Computed values

With BLYP, we obtain for IrCo₄Ni₃ (#156) a net magnetization of 1.07 μ_B/atom.

With r2SCAN-L, we obtain for A-type samarium oxide a net magnetization of 2.00 μ_B/atom.

Calculations on Ni₇Cu₂ (#162) with LDA yield a net magnetization of 0.36 μ_B/atom.

With WC, we obtain for Fe₃Ni₂Pd₃ (#65) a net magnetization of 1.38 μ_B/atom.

Calculations on a film with its surfaces parallel to the (001) planes of AgSnMnTe₃ (roughly 9 angstroms thick, using the ordered phase's crystallographic axes) with WC yield a net magnetization of 0.67 μ_B/atom.

With LDA, we obtain for a film with its surfaces parallel to the (100) planes of FeIr₂Pt (≈8-Å-thick layer) a net magnetization of 0.84 μ_B/atom.

Calculations on the (110) surface of Mn3FeNi2 (P4/mmm) (4.0 Å film) with LDA+SOC yield a net magnetization of 2.47 μ_B/atom.

With HISS, we obtain for the CoCrAs₂ (010) surface (#31) (slab thickness = 10.7 Å) a net magnetization of 1.10 μ_B/atom.

Calculations on Ca₄FeNi₂C₅ (#12) with MGGAC (remark: not the ground state) yield a net magnetization of 0.21 μ_B/atom.

Calculations on Ti3VO8 (Immm) with r2SCAN-L yield a net magnetization of 0.08 μ_B/atom.

Calculations on MnSnSe4 (P2/m) with r2SCAN yield a net magnetization of 0.49 μ_B/atom.

With AM05, we obtain for the TiPd₃Zn₂ (110) surface (#123) (slab thickness = 8.1 Å) a net magnetization of 0.06 μ_B/atom.

Calculations on the CsFeGaF₆ (112̄0) surface (#149) (slab thickness = 8.1 Å) with HSE06 yield a net magnetization of 0.44 μ_B/atom.

With PBEsol, we obtain for the Nb₂CrMn (110) surface (#225) (slab thickness = 10.8 Å) a net magnetization of 0.30 μ_B/atom.

Calculations on Sc₂MnCo₂Al (#12) with optB86b-vdW yield a net magnetization of 0.42 μ_B/atom.

Calculations on the (010) surface of Hf2TiCrC4 (C2/m) (7.8 Å film) with HSE06 yield a net magnetization of 0.15 μ_B/atom.

Calculations on the (110) surface of half-Heusler ErAuSn (F-43m) (4.7 Å film) with PBEsol yield a net magnetization of 0.87 μ_B/atom.

Calculations on MnPtRhPd₆ (#8) with mBEEF (remark: not the ground state) yield a net magnetization of 0.72 μ_B/atom.

With HISS, we obtain for the CePd₂Si₂ (100) surface (#139) (slab thickness = 4.1 Å) a net magnetization of 0.23 μ_B/atom.

With r2SCAN, we obtain for Co2NiPt2 (Amm2) a net magnetization of 1.10 μ_B/atom.

With r2SCAN+D3(BJ), we obtain for Zr2VSe6 (R-3) a net magnetization of 0.12 μ_B/atom.

Calculations on NbCo₆Al₅ (#65) with PBEsol yield a net magnetization of 0.17 μ_B/atom.

With r2SCAN, we obtain for the (100) surface of Co2Ni3Cu2 (I4mm) (3.7 Å film) a net magnetization of 0.92 μ_B/atom.

With PBEsol, we obtain for Y₂Co₂Ga (#127) a net magnetization of 0.13 μ_B/atom.